DFT results

| compound | symmetry | system | functional | remark | result |
|---|---|---|---|---|---|
| YCuOSe | P4/nmm, No. 129 | - | HSE | - | average volume per atom 16 Å^3/atom |
| Ta2WCu | P4/mmm, No. 123 | - | r2SCAN+SOC | - | N(E) within ~0.2 eV of E_F 0.804 states/eV per atom; mean Fermi velocity ⟨v_F⟩ 3.078 10⁵ m/s |
| CsNaCuP | P21/m | - | GGA-PBEsol | - | harmonic mean of the directional hole effective masses 0.995 m0; G_H 10.38 GPa; Hill Young's modulus E_H 26.75 GPa; polycrystalline Poisson's ratio ν (Hill average) 0.288; polycrystalline longitudinal elastic wave velocity v_l 3.039 km/s; aggregate shear-wave velocity V_S 1.659 km/s |
| Zr3S5Se | P1 | Br substituting for Se, 1 in 4 | rVV10 | doubtful | energy of substitution -0.7 eV |
| Be12Nb | I4/mmm, No. 139 | neutral beryllium vacancy defect (14-fold site), 52-atom supercell, Nb-rich conditions | BLYP | doubtful: it includes the strain energy of another functional's geometry | energy of formation 1.1 eV |
| Nb3S4 | P63/m | Ag substituting for Nb, 1 in 12 | r2SCAN+rVV10 | - | energy of substitution 3.2 eV |
| MgCuO2 | Cmme, No. 67 | gold dopant on a copper site, substitution level 1/8 | HSE | doubtful: the cells may differ in a second way, such as a distortion that only some of them made, so their differences needn't come from the stated change | energy of substitution 2.0 eV |
| In2Au2Sn3 | I4mm, No. 107 | mercury dopant on an indium site (12-fold site), substitution level 1/10 | GGA-PBEsol | - | energy of substitution 0.0 eV |
| TaGaOBr3Cl | P1 | - | rev-vdW-DF2 | - | formation energy per atom -1.5 eV/atom |
| Nb2ReWSe8 | Cm, No. 8 | - | r2SCAN-L | doubtful: it includes the strain energy of another functional's geometry | formation energy per atom -0.7 eV/atom |
| Hf5TiN6 | P2/m, No. 10 | neutral hafnium vacancy defect (site 2 of 3), supercell size: 24 atoms, reference: pure elements | PET-MAD-S 1.6 (machine-learned potential) | - | energy of formation 1.7 eV |
| Hf5Sb3 | Fmmm, No. 69 | neutral antimony vacancy defect (10-fold site), 32-atom supercell, Hf-rich conditions | r²SCAN | - | energy of formation 3.6 eV |
| WMoSi4C6 | P3m1 | Bi substituting for Si (site 1 of 4), 1 in 16 | GGA-PBEsol | - | energy of substitution 4.6 eV |
| (010)-oriented PtNi2Ag3O6 surface | C2/m, No. 12 | 9.0 Å slab | HSE | doubtful: it includes the strain energy of another functional's geometry | specific surface energy 0.7 J/m² |
| KCdSbCl6 | P312, No. 149 | - | r²SCAN | - | formation energy per atom -1.4 eV/atom |
| Sc6Zn6Sn2Si | C2/m | - | PET-OMat-S (machine-learned potential) | - | G_H 43.04 GPa; Hill Young's modulus E_H 109.1 GPa; ω_max(Γ) of the simulation cell 249.4 1/cm; energy of mixing ΔE_mix (reference states: Sc2Zn2Sn and Sc2Zn2Si, both in space group Cmmm) 10.32 meV/atom; polycrystalline Poisson's ratio ν (Hill average) 0.267; polycrystalline longitudinal elastic wave velocity v_l 4.980 km/s |